DFT results

Au4Ga2Sn5 in C2/m by r2SCAN -> bulk modulus 69 GPa
Ba4Co2Se4I5 in I4/m by r2SCAN+rVV10 -> energy above hull 10 meV/atom, cohesive energy 4.08 eV/atom, density 5.31 g/cm³, formation energy with spin-orbit coupling -1.609 eV/atom
TaV4Ru5 in P4/mmm by r2SCAN -> nearest neighbours (V–Ru) 2.49 Å, nearest neighbours (Ta–Ru) 2.88 Å
CaAl2TeO6 in C2/c by r2SCAN -> density 4.00 g/cm³
Hf3Ir2Sn3 in P-62m, 193Ir Mössbauer spectroscopy by r2SCAN -> isomer shift against Ir metal (Ir) 0.76 mm/s
La2YRh4Sn3 in P-4m2 by r2SCAN -> absorption of a small sphere in water (400 to 700 nm) 15 μm²/μm³, absorption of a small sphere in water (700 to 1350 nm) 6.6 μm²/μm³
SrHg2In2 in I4/mmm by r2SCAN -> mean Bader charge (Sr) 1.45 e, mean Bader charge (Hg) -0.83 e, mean Bader charge (In) 0.11 e
Cr2Co3Ni3 in Pmmm by r2SCAN -> colour CIELAB (L*) 87, colour CIELAB (a*) -2, colour CIELAB (b*) 2, colour CIELAB (C*) 3